Simulation summary

## HfAs₂Se₂ [R3̄m, no. 166]
r2SCAN+rVV10 results
remark: without spin-orbit coupling
calculated band gap: 0.00 eV

## Ge₃Si₂As [R3̄m, no. 166]
HSE06 results
calculated band gap: 0.52 eV

## SrGe2O5 [Pbam]
HSE06 results
calculated band gap: 4.22 eV

## vacancy-ordered double perovskite Cs₂TeI₆
HSE06 results
calculated band gap: 1.77 eV
experiment: optical gap 1.59 eV (approximate, UV-visible diffuse reflectance)

## Na6Bi2Mg2HgCdO12 [P2]
r2SCAN results
calculated band gap: 1.31 eV

## WBSe₃ [R3m, no. 160]
DD-r2SCANH with spin-orbit coupling results
calculated band gap: 1.74 eV

## ordered Ga₀.₂₅Al₀.₇₅As [P4̄3m, no. 215]
HSE06 results
calculated band gap: 1.93 eV
experiment: Ga0.25Al0.75As (alloy, F-43m): band gap 2.0 eV (300 K, indirect, Schottky barrier photoresponse)

## Cs₄HgCdSn₂ [C2/m, no. 12]
HSE06 results
calculated band gap: 0.62 eV

## CdSbAs [I2₁2₁2₁, no. 24]
HSE06 results
calculated band gap: 0.47 eV

## MgZn₂Ti₂Nb₂O₁₂ [R3̄, no. 148], start: r²SCAN
GW (G0W0@r2SCAN) results
calculated band gap: 5.30 eV

## CH₂BN [Pmm2, no. 25]
DD-RSH-CAM results
calculated band gap: 7.66 eV

## NaPrSnSe₃ [P3m1, no. 156]
HSE06 results
remark: 4f levels left out
calculated band gap: 1.65 eV